Compound & Space group & Functional & Result \\
\hline
MoAl & Fd$\bar{3}$m & r2SCAN meta-GGA & shortest Mo–Al distance 2.68 Å; smallest molybdenum–molybdenum separation d$_{min}$ 2.68 Å \\
CuMg$_{14}$VO$_{16}$ & Pmmm & r2SCAN+U & shortest V–O distance 2.02 Å; shortest Mg–O distance 2.05 Å; shortest Cu–O distance 2.09 Å \\
C$_{3}$H$_{2}$KN$_{5}$O$_{5}$ & P2$_{1}$/c & r2SCAN+rVV10 & shortest N–H distance 1.01 Å; shortest O–N distance 1.24 Å; shortest C–N distance 1.29 Å; shortest C–O distance 1.35 Å; shortest K–O distance 2.66 Å \\
Ti$_{11}$Rh$_{9}$Pt$_{4}$ & Cmmm & r2SCAN meta-GGA & shortest Ti–Rh distance 2.57 Å; smallest titanium–titanium separation d$_{min}$ 2.60 Å; shortest Ti–Pt distance 2.67 Å \\
Sr$_{7}$SnN$_{6}$ & Pbcn & r2SCAN meta-GGA & shortest Sn–N distance 2.09 Å; shortest Sr–N distance 2.44 Å \\
TaRuGe & P$\bar{6}$m2 & r2SCAN meta-GGA & shortest Ru–Ge distance 2.46 Å; shortest Ta–Ru distance 2.86 Å \\
CsLi$_{2}$Cl$_{2}$F & Cmcm & r2SCAN+rVV10 & shortest Li–F distance 1.88 Å; shortest Li–Cl distance 2.32 Å; shortest Cs–Cl distance 3.45 Å \\
InNbTe$_{2}$ & P$\bar{6}$m2 & r2SCAN+rVV10 & shortest Nb–Te distance 2.78 Å; shortest In–Te distance 3.18 Å \\